Calculations on TaW5N6 (tantalum tungsten nitride) [No. 12] with r²SCAN yield a D(E) averaged from about 0.4 eV below to about 0.4 eV above EF of 0.362 states/eV per atom.